Calculations on Si3 V2 W3 Zr1 (Amm2, #38) with DFT-PBE (remark: doubtful: it includes the strain energy of another functional's geometry) yield a mixing enthalpy with respect to P-62m ZrWSi and P-62m VWSi of 32.49 meV per atom.
With LAK, we obtain for Si3 V1 W3 Zr2 (Amm2, #38) (remark: doubtful: it includes the strain energy of another functional's geometry) a mixing enthalpy with respect to P-62m ZrWSi and P-62m VWSi of 34.75 meV per atom.